Formula, Space group, Case, Method, Remark, Result
rock-salt yttrium monotelluride, -, -, "r²SCAN+rVV10, for the best-conducting or the mean polarisation", above a zero of ε1 at 2.34 eV that is too damped to count, energy of the lowest-lying plasmon mode for the most conducting or the mean polarization 16.06 eV
Ac2O2Te, I4/mmm, (001) slab, r²SCAN+rVV10, may be polar, surface energy γ 1.70 J/m^2
BaYHfN3, C2/c, -, HSEsol, -, static εr 29.4
Rb3Ag2GaS4, P21/c, -, r²SCAN+rVV10, -, "phononic thermal conductivity κph parallel to the crystallographic a axis at 300 K from the BTE at the r2SCAN level 0.45 W/m-K; lattice thermal cond. κ_latt ∥ b (T = 300 K, r2SCAN, Boltzmann eq.) 0.40 W/m-K; κL,c(300 K) from DFT (r2SCAN) + phonon BTE 0.47 W/m-K; κ-weighted median phonon MFP (r2SCAN, BTE, 300 K) 14.7 nm; average lattice thermal conductivity κL at 300 K without isotope scattering (Boltzmann transport equation, r2SCAN) 0.45 W/m-K; four-phonon contribution to the total scattering rate of heat-carrying phonons at 300 K (BTE, r2SCAN) 15.3 %"
BAs3O6, P21, -, r2SCAN meta-GGA, -, heat of formation -1.54 eV/atom
ScTi2VN2, Amm2, -, r2SCAN meta-GGA, -, average volume per atom 12.5 A^3/atom
scandium digermanide, Cmcm, spin-orbit: if heavy, r²SCAN with the coupling to phonons, -, "r2SCAN electronic specific heat coefficient γ, including any spin-orbit correction 3.91 mJ/(mol K²)"
Zr2Ge, I4/mcm, -, DFT (PBEsol), -, magnetic moment per atom 0.00 μ_B/atom
zinc carbodiimide, I-4m2, -, B3LYP, -, calculated direct gap Eg^dir 5.23 eV; volumetric mass density 3.21 g/cc
YCu2ScO4, R-3m, -, an optimally tuned hybrid with spin-orbit coupling, -, calculated E_gap 4.37 eV
Nb8AuIn, Cmmm, -, r2SCAN meta-GGA, -, magnetic moment per atom 0.00 μ_B/atom
AgAl3, Pm-3m, -, r2SCAN meta-GGA, -, shear modulus μ 27 GPa; modulus of elasticity in tension 74 GPa
Ag2CdSiTe4, Pmn21, -, r2SCAN meta-GGA, -, shear modulus μ 15 GPa; modulus of elasticity in tension 39 GPa
MgBeSiO4, Pnma, (010) slab, r2SCAN meta-GGA, -, surface energy γ 1.63 J/m^2
BaPbTi2O6, P3m1, -, r2SCAN meta-GGA, -, magnetic moment per atom 0.00 μ_B/atom
Li2Cd3GeTe3SeS2, P1, -, G0W0 with spin-orbit coupling, -, calculated E_gap 2.11 eV